{"compound": "gaseous AlMe2(StBu)⁻", "system": "doublet, anion of: (tert-butanethiolato)dimethylaluminium", "method": "ωB97X-D3(BJ)", "vibrational zero-point energy [eV]": 5.291}
{"compound": "RuSi", "space_group": "Pm-3m", "system": "free-standing 1.77 nm thick (111) film, 21 atomic layers, both faces Si-terminated", "method": "PBEsol on rescaled r2SCAN geometries", "remark": "this method missed its lab check on elements' work functions", "workfunction ϕ [eV]": 4.99}
{"compound": "unmodified (10-10) surface of B4-type (wurtzite) ZnO", "system": "reaction Zn* + 2 Hhfac(g) → Zn vacancy holding 2 H + Zn(hfac)2(g) at a top Zn atom (originally bonded to 3 O), periodic surface cell, 1.34 nm² in area", "method": "HSE06-D3(BJ)//r2SCAN+rVV10", "remark": "r2SCAN+rVV10 missed its lab check on which materials etch; a structure isn't fully relaxed", "ΔE_overall per atom removed [eV]": -1.02}
{"compound": "clean GaAs(001) with the c(4×4)β reconstruction", "system": "reaction Zn(CH3)2(g) → ZnCH3* + CH3* (dissociative adsorption) at the two atoms of one dimer (bare As and bare As), middle dimer in its block, cell area 1.28 nm²", "method": "rev-vdW-DF2//r2SCAN+rVV10", "remark": "r2SCAN+rVV10 missed its lab check on barriers; other bonds change too", "energy barrier measured from the adsorbed state [eV]": 1.23, "ΔE‡ measured from the infinitely separated reactants [eV]": 0.84, "activation energy for the back reaction [eV]": 1.65, "Ea,overall (largest energy increase from any state to a later one) [eV]": 1.23}